r²SCAN run on cadmium zirconate (CdZrO3) (No. 148) finished: formation energy = -2.7 eV per atom
r²SCAN run on Ta4NbRe5 (R-3m), (0001) surface finished: surface energy = 3.6 J/m²
r²SCAN+rVV10 run on GeNb2Te4 (No. 10) finished: density = 6.93 g/cm³, energy above competing phases = 56 meV/atom, cohesive energy = 4.44 eV/atom, states at Fermi level = 0.24 per eV per atom
r²SCAN run on Cu3TiO4 (No. 12) finished: density = 5.30 g/cm³, energy above competing phases = 34 meV/atom, cohesive energy = 5.06 eV/atom